crystal & symmetry & system & method & remark & E$_{form}$ [eV] \\
\hline
L12 CoNi3 & Pm-3m & neutral H interstitial, 32-atom cell, Ni-rich & MACE-MPA-0 (machine-learned potential) & - & 0.05 \\
K4ZnPAs & R3m & neutral P-on-As antisite, 28-atom cell, from the pure elements & r2SCAN & - & 0.24 \\
δ-Al$_{3}$Ni$_{2}$ & P-3m1, #164 & neutral V$_\text{Ni}$, 30-atom cell, Al-rich growth conditions & LDA & doubtful: it includes the strain energy of another functional's geometry & 0.61 \\
delta-AuSn & P6$_{3}$/mmc, #194 & neutral Sn$_\text{Au}$, 32-atom cell, Sn-rich growth conditions & r2SCAN & doubtful: it includes the strain energy of another functional's geometry & 1.10 \\
NZP-type CaTi$_{4}$P$_{6}$O$_{24}$ & - & neutral V$_\text{Ti}$ (site 1 of 2), 35-atom simulation cell, with respect to the elemental phases & PBE & doubtful: it includes the strain energy of another functional's geometry & 16.54 \\
SrSnP & P4/nmm, #129 & neutral V$_\text{Sr}$, 24-atom simulation cell, with respect to the elemental phases & PET-OMat-S (machine-learned potential) & - & 3.97 \\
sodium ferrite & P4$_{1}$2$_{1}$2, #92 & neutral Li$_\text{i}$, 32-atom simulation cell, with respect to the elemental phases & PBEsol & - & -0.61 \\
In$_{3}$PAs$_{2}$ & P3m1, #156 & neutral V$_\text{In}$ (next to 3 As and 1 P), 24-atom simulation cell, with respect to the elemental phases & PBE+D3(BJ) & doubtful: it includes the strain energy of another functional's geometry & 3.54 \\
Zn$_{3}$InAlO$_{6}$ & R3m, #160 & neutral O$_\text{i}$, 33-atom simulation cell, with respect to the elemental phases & LDA & doubtful: it includes the strain energy of another functional's geometry & 1.08 \\
Ti$_{3}$CoNi$_{4}$Si$_{4}$ & Pm, #6 & neutral V$_\text{Ni}$ (site 4 of 4), 24-atom simulation cell, with respect to the elemental phases & LDA & doubtful: it includes the strain energy of another functional's geometry & 2.59 \\
Al$_{4}$P$_{3}$As & Pm, #6 & neutral V$_\text{Al}$ (site 8 of 8), 32-atom simulation cell, with respect to the elemental phases & MACE-MPA-0 (machine-learned potential) & - & 3.73 \\
Ba$_{2}$ZrTiO$_{6}$ & Fm-3m, #225 & neutral Ba$_\text{i}$, 30-atom simulation cell, with respect to the elemental phases & r2SCAN & doubtful: it includes the strain energy of another functional's geometry & 11.61 \\
TaMoS$_{2}$Te$_{2}$ & P-6m2, #187 & neutral Mo$_\text{i}$, 24-atom simulation cell, with respect to the elemental phases & LDA & doubtful: it includes the strain energy of another functional's geometry & 1.53 \\
Ni$_{6}$InAs & P4/mmm, #123 & neutral In$_\text{As}$, 32-atom simulation cell, with respect to the elemental phases & PBE & - & 0.87 \\
Al$_{2}$BAs$_{3}$ & P3m1, #156 & neutral V$_\text{Al}$ (site 2 of 2), 24-atom simulation cell, with respect to the elemental phases & MACE-MPA-0+D3(BJ) (machine-learned potential) & - & 2.25 \\
Al$_{5}$PAs$_{2}$Sb$_{2}$ & Cm, #8 & neutral Sb$_\text{Al}$ (next to 3 As and 1 Sb), 30-atom simulation cell, with respect to the elemental phases & LDA & doubtful: it includes the strain energy of another functional's geometry & 2.02 \\